An inhibitor layer of acetic acid (bound by AcOH → C2H3O2* + ½ H2) on bare Co(0001) (1.47 nm² cell) was studied in RPBE//r2SCAN+rVV10 (remark: r2SCAN+rVV10 missed its lab check on layers' densities and losses), where its saturation coverage (until sites run out or further molecules gain over 0.9 eV less than the first) equals 5.4 molecules per nm².

An inhibitor layer of phenylphosphonic acid (bound by PhPO3H2 + OH* → PC6H6O3* + H2O) on methylated amorphous SiO2 with 2.8 Si-CH3/nm² and 1.4 OH/nm² (model of SiOCH) (1.45 nm² of surface per supercell) was studied in rev-vdW-DF2//r2SCAN+rVV10 (remark: r2SCAN+rVV10 missed its lab check on layers' densities and losses; another form might fill its gaps; one patch of a glass that a learned potential made; the slab may have a lower form; this layer may not form), where its saturation coverage (until sites run out or further molecules gain over 0.6 eV less than the first) equals 0.7 molecules per nm².

Within RPBE//r2SCAN+rVV10, an inhibitor layer of trimethylamine (bound by NMe3 → C3H8N* + ½ H2) on bare W(110) slab (1.48 nm² of surface per supercell) (remark: r2SCAN+rVV10 missed its lab check on layers' densities and losses; its electronic state is in doubt) is found to have a saturation coverage (until sites run out or further molecules gain over 1.2 eV less than the first) of 2.7 molecules per nm².

Within ωB97M-V//r2SCAN+rVV10, an inhibitor layer of ethanol (bound by EtOH → C2H5O* + H*, opening a bond of the surface) on NH2/NH-terminated amorphous Si3N4 (4.3 NH2/nm², 4.3 NH/nm²) (1.16 nm² of surface per supercell) (remark: r2SCAN+rVV10 missed its lab check on layers' densities and losses; one more molecule would fit; one patch of a glass that a learned potential made; sensitive to the site; the slab has a lower form; this layer may not form) is found to have a saturation coverage (until sites run out or further molecules gain over 1.0 eV less than the first) of 1.7 molecules per nm².

Within optB88-vdW//r2SCAN+rVV10, an inhibitor layer of 1,3-diisopropylimidazol-2-ylidene (bound by IiPr → C9H15N2* + ½ H2) on bare Mo(110) slab (1.54 nm² of surface per supercell) (remark: r2SCAN+rVV10 missed its lab check on layers' densities and losses) is found to have a saturation coverage (until sites run out or further molecules gain over 2.0 eV less than the first) of 2.0 molecules per nm².

Within rev-vdW-DF2//r2SCAN+rVV10, an inhibitor layer of benzenethiol (bound by PhSH + OH* → C6H5S* + H2O) on OH-terminated amorphous HfO2 (6.7 OH nm⁻²) (1.19 nm² of surface per supercell) (remark: r2SCAN+rVV10 missed its lab check on layers' densities and losses; one patch of a glass that a learned potential made; the full layer is unfavourable at 200 °C and 100 Pa) is found to have a saturation coverage (until sites run out or further molecules gain over 0.7 eV less than the first) of 4.2 molecules per nm².

An inhibitor layer of imidazole (bound by imidazole → imidazole*) on amorphous Al2O3 with 7.2 OH per nm² (1.11 nm² cell) was studied in optB88-vdW//r2SCAN+rVV10 (remark: r2SCAN+rVV10 missed its lab check on layers' densities and losses; one more molecule would fit; one patch of a glass that a learned potential made; the slab has a lower form), where its saturation coverage (until sites run out or further molecules gain over 0.5 eV less than the first) equals 0.9 molecules per nm².

An inhibitor layer of acetic acid (bound by AcOH → C2H3O2* + H*) on bare C54-TiSi2(001) (1.57 nm² cell) was studied in r2SCAN+rVV10 (remark: this method missed its lab check on layers' densities and losses; the slab has a lower form), where its saturation coverage (until sites run out or further molecules gain over 1.5 eV less than the first) equals 3.2 molecules per nm².

An inhibitor layer of (dimethylamino)trimethylsilane (bound by SiMe3(NMe2) → SiC5H14N* + ½ H2) on clean TiN(100) surface (1.78 nm² of surface per supercell) was studied in rev-vdW-DF2//r2SCAN+rVV10 (remark: r2SCAN+rVV10 missed its lab check on layers' densities and losses; its electronic state is in doubt; this layer may not form), where its saturation coverage (until sites run out or further molecules gain over 0.5 eV less than the first) equals 2.2 molecules per nm².

An inhibitor layer of butanethiol (bound by BuSH + NH2* → C4H9S* + NH3) on NH2/OH/NH-terminated amorphous Si2N2O (1.7, 3.4 and 3.4 groups/nm², respectively) (1.18 nm² of surface per supercell) was studied in rev-vdW-DF2//r2SCAN+rVV10 (remark: r2SCAN+rVV10 missed its lab check on layers' densities and losses; another form might fill its gaps; one patch of a glass that a learned potential made; the slab has a lower form; this layer may not form), where its saturation coverage (until sites run out or further molecules gain over 0.6 eV less than the first) equals 1.7 molecules per nm².

Within ωB97M-V//r2SCAN+rVV10, an inhibitor layer of (dimethylamino)trimethylsilane (bound by SiMe3(NMe2) + H* → SiC3H9* + C2H7N) on hydroxylated rutile SnO2(110), with 4.7 terminal OH and 4.7 bridging OH per nm² (1.29 nm² of surface per supercell) (remark: r2SCAN+rVV10 missed its lab check on layers' densities and losses; this layer may not form) is found to have a saturation coverage (until sites run out or further molecules gain over 0.5 eV less than the first) of 2.3 molecules per nm².

An inhibitor layer of trimethylamine (bound by NMe3 → C3H8N* + ½ H2) on bare Ru(0001) slab (1.57 nm² of surface per supercell) was studied in optB88-vdW//r2SCAN+rVV10 (remark: r2SCAN+rVV10 missed its lab check on layers' densities and losses), where its saturation coverage (until sites run out or further molecules gain over 1.1 eV less than the first) equals 3.2 molecules per nm².

Within RPBE//r2SCAN+rVV10, an inhibitor layer of butylsilane (bound by SiH3(nBu) → SiC4H11* + ½ H2) on bare Cu(111) slab (1.48 nm² of surface per supercell) (remark: r2SCAN+rVV10 missed its lab check on layers' densities and losses; a denser layer of further products may form) is found to have a saturation coverage (until sites run out or further molecules gain over 0.8 eV less than the first) of 4.7 molecules per nm².

An inhibitor layer of 3-hexyne (bound by hexyne → C6H9* + ½ H2) on bare Pt(111) slab (1.67 nm² of surface per supercell) was studied in RPBE//r2SCAN+rVV10 (remark: r2SCAN+rVV10 missed its lab check on layers' densities and losses), where its saturation coverage (until sites run out or further molecules gain over 2.0 eV less than the first) equals 2.4 molecules per nm².

An inhibitor layer of butanethiol (bound by BuSH + OH* → C4H9S* + H2O) on Cu2O(100) with 5.6 bridging OH per nm² (a model of copper's native oxide) (1.43 nm² cell) was studied in r2SCAN+rVV10 (remark: this method missed its lab check on layers' densities and losses), where its saturation coverage (until sites run out or further molecules gain over 0.5 eV less than the first) equals 5.6 molecules per nm².

Within rev-vdW-DF2//r2SCAN+rVV10, an inhibitor layer of acetic acid (bound by AcOH + OH* → C2H3O2* + H2O) on OH-terminated a-MoO3 (4.1 OH/nm²) as a model for molybdenum native oxide (1.46 nm² of surface per supercell) (remark: r2SCAN+rVV10 missed its lab check on layers' densities and losses; one patch of a glass that a learned potential made; the full layer is unfavourable at 200 °C and 100 Pa) is found to have a saturation coverage (until sites run out or further molecules gain over 0.6 eV less than the first) of 3.4 molecules per nm².